DFT results

Calculations on a film of orthorhombic Zr₃AlN(001) on orthorhombic BaPdS₂(010) with r²SCAN+rVV10 with HSE06 band edges (remark: this method failed a lab check: a barrier's change between two metals on one substrate) yield an electron barrier of 0.00369 eV and a hole barrier of 1.20 eV.
Calculations on amorphous Al0.7Mg0.3O0.98N0.25 on GaN with r²SCAN with hybrid band edges (remark: a learned potential made the glass; this method failed a lab check: barrier for electrons) yield an electron barrier of 1.61 eV.
Calculations on a film of face-centered cubic Pt(111) on orthorhombic Ag₂BaSnSe₄(010) with r²SCAN+rVV10 with HSE06 band edges (remark: this method failed a lab check: a barrier's change between two metals on one substrate) yield an electron barrier of 0.874 eV and a hole barrier of -0.00126 eV.
Calculations on a film of 3C-Ag(111) on trigonal InSiTe₃(0001) with r²SCAN+rVV10 with HSE06 band edges (remark: this method failed a lab check: a barrier's change between two metals on one substrate) yield an electron barrier of 0.103 eV and a hole barrier of 0.770 eV.
Calculations on a film of cubic Fe(110) on tetragonal AlInP₂(100) [zincblende (110)] with r²SCAN+rVV10 with HSE06 band edges (remark: this method failed a lab check: a barrier's change between two metals on one substrate) yield an electron barrier of 0.810 eV and a hole barrier of 1.38 eV.
With r²SCAN+rVV10 with HSE06 band edges, we obtain for 1L-SnS in contact with V(110) (remark: the sheet didn't stay whole; this method failed a lab check: a barrier's change between two contacts, against spectra) an electron barrier of 0.884 eV and a hole barrier of 1.25 eV.
Calculations on Fm-3m Pd(111) on P42/mnm SnO2(110), fit 3 with r²SCAN+rVV10 with HSE06 band edges (remark: this method failed a lab check: a barrier's change between two metals on one substrate) yield an electron barrier of 0.213 eV and a hole barrier of 2.64 eV.
With r²SCAN with HSE06 band edges, we obtain for an Ir/InAlP₂(001) stack (remark: this method failed a lab check: a barrier's change between two contacts on one III–V crystal; this method failed a lab check: a barrier's change between two nitrides or other such compounds on Si or Ge) an electron barrier of 1.28 eV and a hole barrier of 0.953 eV.
With r²SCAN+rVV10 with HSE06 band edges, we obtain for a film of hexagonal Zr(0001) on palmierite-type Ba₃P₂O₈(0001) (remark: this method failed a lab check: a barrier's change between two metals on one substrate) an electron barrier of 2.17 eV and a hole barrier of 4.89 eV.
With r²SCAN+rVV10 with HSE06 band edges, we obtain for monolayer HfS2 on In(101) (remark: this method failed a lab check: a barrier's change between two contacts, against spectra) an electron barrier of 0.246 eV and a hole barrier of 1.81 eV.
With r²SCAN with HSE06 band edges, we obtain for a Ba/Si(100) stack (remark: this method failed a lab check: a barrier's change between two nitrides or other such compounds on Si or Ge) an electron barrier of 0.0713 eV and a hole barrier of 1.05 eV.
With r²SCAN+rVV10 with HSE06 band edges, we obtain for TiO₂(101) (rutile structure) with a Co(0001) overlayer an electron barrier of 0.477 eV.
With r²SCAN+rVV10 with HSE06 band edges, we obtain for Fm-3m Pb(100) on Pm-3m KZnF3(100), fit 2 (remark: this method failed a lab check: a barrier's change between two metals on one substrate) an electron barrier of 2.17 eV and a hole barrier of 4.21 eV.
Calculations on a film of tetragonal Ti₅Si₄(101) on K2NiF4-type Ba₂ZrS₄(001), fit 2 with r²SCAN+rVV10 with HSE06 band edges (remark: this method failed a lab check: a barrier's change between two metals on one substrate) yield an electron barrier of -1.18 eV and a hole barrier of 2.54 eV.
Calculations on LiNbO₃(112̄0) (lithium niobate structure) with an Ir(001) overlayer with r²SCAN+rVV10 with HSE06 band edges yield an electron barrier of 1.35 eV.
With r²SCAN+rVV10 with HSE06 band edges, we obtain for ZnWO₄(010) (wolframite structure) with a Pb(111) overlayer an electron barrier of 0.447 eV.